* Sr2Ag4In5 (Fmmm): r2SCAN meta-GGA per-atom electron population of the occupied Ag(4d) states 9.8, occupied Ag 4d band centre relative to EF -5.18 eV, per-atom electron population of the occupied In(5s) states 1.3, occupied In 5s band centre relative to EF -5.72 eV, per-atom electron population of the occupied In(5p) states 2.5, occupied In 5p band centre relative to EF -2.72 eV
* La8IrGa2 (C2/m): r2SCAN meta-GGA per-atom electron population of the occupied Ga(4s) states 1.2, occupied Ga 4s band centre relative to EF -5.87 eV, per-atom electron population of the occupied Ga(4p) states 2.1, occupied Ga 4p band centre relative to EF -1.38 eV
* Rh6FeNb (No. 123): r2SCAN meta-GGA per-atom electron population of the occupied Nb(4d) states 4.0, occupied Nb 4d band centre relative to EF -3.19 eV, per-atom electron population of the occupied Fe(3d) states 6.4, occupied Fe 3d band centre relative to EF -3.73 eV, per-atom electron population of the occupied Rh(4d) states 8.2, occupied Rh 4d band centre relative to EF -2.89 eV
* Ga2V2Nb (No. 127): r2SCAN meta-GGA per-atom electron population of the occupied Ga(4p) states 2.4, occupied Ga 4p band centre relative to EF -3.01 eV
* ZnRa3Ge2O8 (No. 164): r2SCAN meta-GGA per-atom electron population of the occupied O(2p) states 5.2, normalized first moment of the occupied O 2p projected density of states about the VBM -1.54 eV
* Au3Pd3Mn2 (No. 71): r2SCAN meta-GGA per-atom electron population of the occupied Mn(3d) states 5.5, occupied Mn 3d band centre relative to EF -3.01 eV, per-atom electron population of the occupied Pd(4d) states 9.5, occupied Pd 4d band centre relative to EF -2.39 eV, per-atom electron population of the occupied Au(5d) states 9.7, occupied Au 5d band centre relative to EF -4.52 eV
* HfFe2Ba3O8 (No. 164): r2SCAN+U per-atom electron population of the occupied O(2p) states 5.2, normalized first moment of the occupied O 2p projected density of states about the VBM -2.03 eV
* Rh4Zn3Ga (P4/mmm): r2SCAN meta-GGA per-atom electron population of the occupied Ga(4p) states 2.4, occupied Ga 4p band centre relative to EF -3.88 eV